Simulation summary

Crystal; Space group; Case; Method; Volume [Å³ per atom]
K2Ti4O9 (potassium tetratitanate); C2/m; at 16 gigapascals; GGA-PBEsol; 11